At the HISS+SOC level, a 2D sheet of monoclinic Mo2STe3 (C2/m) (thickness of 4 layers) shows a computed E_gap of 1.0 eV. According to DFT-HSE06, Nb6SnS8 (P-3) has a density of states N(E) averaged over approximately E_F ± 0.4 eV of 0.188 states/eV per atom. At the r2SCAN+SOC level, the point defect V_S× (4-fold site) in cubic Bi5S8 (F-43m) (26-atom host supercell) shows a density of states N(E) averaged over approximately E_F ± 0.4 eV of 0.019 states/eV per atom. At the PET-OMAD-S (machine-learned potential) level, monoclinic Pb3Hg3SeTeS4 (Cm) shows a volume of 28 A^3/atom. At the DFT-r2SCAN level, tetragonal MgCu4P2 (P4_2/mnm) shows a unit-cell parameter a of 7.114 angstrom, a length of lattice vector c of 3.747 angstrom, a crystallographic density D_x of 5.962 g cm⁻³, a ⟨d_NN⟩ of 2.341 angstrom and a minimum nearest-neighbour distance of 2.278 angstrom. At the DFT-PBEsol level, the point defect Fe_Pt× in rhombohedral Fe3PtNi4 (R-3m) (32-atom host supercell) shows a density of states N(E) averaged over approximately E_F ± 0.4 eV of 1.077 states/eV per atom, a spin polarisation near the Fermi level of -51.00 %, a cell spin magnetic moment of 45.12 μB and a largest single-site spin moment (m_max) of 2.651 μB. At the DFT-HSE06 level, the point defect N_i× in monoclinic HfTa4Nb2C7 (C2/m) (28-atom host supercell) shows a density of states N(E) averaged over approximately E_F ± 0.4 eV of 0.233 states/eV per atom. According to DFT-HSE06, the point defect Na_Fe (next to 4 Fe and 4 Si) in D03 Fe3Si (1/24 substitution) has a density of states N(E) averaged over approximately E_F ± 0.4 eV of 0.311 states/eV per atom, a spin polarisation near the Fermi level of -37.90 %, a cell spin magnetic moment of 58.83 μB and a largest single-site spin moment (m_max) of 3.051 μB. At the DFT-PBEsol level, the (010) orthorhombic MgZnTe2 surface (Pna2_1) (8.9 Å thin film) shows a computed E_gap of 2.4 eV. At the DFT-r2SCAN level, the point defect Si_Pd× (5-fold site) in tetragonal Sc2IrPd3Si4 (P-4m2) (40-atom host supercell) shows a density of states N(E) averaged over approximately E_F ± 0.4 eV of 0.375 states/eV per atom. According to DFT-HSE06, the (010) orthorhombic NiCu5 surface (Amm2) (5.0 Å thin film) has a computed E_gap of 0.0 eV. At the HISS level, orthorhombic LaZnAl (Pnma) shows a density of states N(E) averaged over approximately E_F ± 0.4 eV of 0.379 states/eV per atom. According to DFT-HSE06, the point defect Ta_Rh× in tetragonal TaV5Rh2 (P-4m2) (32-site supercell, all Δμ = 0 relative to the elemental phases) (remark: doubtful: it includes the strain energy of another functional's geometry) has a formation enthalpy of 2.1 eV. At the DFT-HSE06 level, the (010) monoclinic Ba2GeO2S2 surface (P2_1/m) (12.2 Å thin film) shows a computed E_gap of 4.4 eV. At the DFT-HSE06 level, rhombohedral Sn2In3AuS8 (R3m) shows a density of states N(E) averaged over approximately E_F ± 0.4 eV of 0.054 states/eV per atom. According to MACE-MPA-0 (machine-learned potential), monoclinic Ta2SnO6 (C2/m) has a Voigt–Reuss–Hill shear modulus of 45.66 GPa, a polycrystalline Young's modulus (Hill) of 119.8 GPa, a Hill-averaged Poisson ratio of 0.312, a v_L (polycrystal) of 4.848 km s⁻¹, a S-wave velocity of the polycrystalline material of 2.534 km s⁻¹ and an elastic-constant Debye temperature T_D of 342.5 K.